Calculated properties

When Na2CuO2 (space group Cmc21) is calculated with r²SCAN+DMFT at 600 K with no U on the anions, paramagnetic, from the conductivity under 0.5 eV (remark: as a metal, which may be false), the plasma energy of the conductivity under 0.5 eV by DMFT is 2.12 eV.
When MgMnFe (space group Amm2) (double counting: fixed, bands: r2scan, kelvin: 600, wavelength: 5000) is calculated with r²SCAN+DMFT at 600 K with a fixed double counting, paramagnetic, from the conductivity under 0.5 eV, the plasma energy of the conductivity under 0.5 eV by DMFT is 4.08 eV.
When Ti11O14 (space group C2/m) is calculated with r²SCAN+DMFT at 600 K with no U on the anions, paramagnetic, from the conductivity under 0.5 eV, the plasma energy of the conductivity under 0.5 eV by DMFT is 4.65 eV.
We ran r²SCAN+DMFT at 600 K with J = 0.3 eV and a fixed double counting, paramagnetic, from the conductivity under 0.5 eV on B2 FeCo (space group Pm-3m) (j: 0.3, double counting: fixed, bands: r2scan, kelvin: 600, wavelength: 5000) and found that its plasma energy of the conductivity under 0.5 eV by DMFT is 6.35 eV.